First-principles data

1. CuZnSe₂ (R3m), In substitutional on Cu (InCu), on 1 of 7 sublattice sites: GGA-PBE energy of substitution -1.54 eV
2. orthorhombic barium fluoride(010) surface, film thickness 4.1 Å: GGA-PBE valence band maximum below the vacuum level 7.51 eV
3. Pt₃Au₂Cu (C2/m): GGA-PBEsol shortest interatomic contact 2.674 Å
4. Sc₂Ge₂Te₅ (P-3m1), neutral Sc vacancy (VSc), 36-atom cell, μi = μi(pure element): LDA (remark: doubtful: it includes the strain energy of another functional's geometry) defect formation energy 4.46 eV
5. ZrTi₃O₈ (C222), Ta substitutional on Ti (TaTi) (site 2 of 2), 16.7% Ta substitution: GGA-PBE a-axis lattice constant 5.505 Å, cell length b 9.988 Å, length of lattice vector c 5.514 Å, average of the 6 shortest interatomic distances from the doping site 1.991 Å, relative change in mean atomic volume 1.978 %
6. LiGaSSe (Pmn2₁): GGA-PBEsol a-axis lattice constant 3.874 Å, cell length b 8.298 Å, length of lattice vector c 5.410 Å
7. CsRb3Pt2Cl12 (P-4m2): GGA-PBE Voigt–Reuss–Hill shear modulus 5.42 GPa, Young's modulus E in the Hill approximation 13.77 GPa, Γ-point frequency of the computational cell's topmost phonon branch 320.3 cm-1, alloy formation enthalpy from the Fm-3m parent compounds Cs₂PtCl₆ and Rb₂PtCl₆ 1.278 meV per atom, Hill-averaged Poisson ratio 0.271, polycrystalline longitudinal elastic wave velocity vl 2.179 km/s
8. GaAl2N3 (Imm2), (010) surface, 14.1 Å film: BLYP CBM depth below vacuum 3.04 eV